First-principles data

Q: What does r2SCAN+rVV10 give for tetragonal OsCd3In8Sn4As16 [I-4m2, No. 119]?
A: The magnetic moment is 0.00 μB/atom.

Q: What does r²SCAN give for hexagonal Hf2Te [P63/mmc, No. 194]?
A: The magnetic moment is 0.00 μB/atom.

Task: estimate the vdW-DF3-opt2 result for trigonal MgSb4Te7 [P-3m1, No. 164].
Answer: magnetic moment 0.00 μB/atom

Q: What does r2SCAN+rVV10 give for MgGe64 [P-43m]?
A: The magnetic moment is 0.00 μB/atom.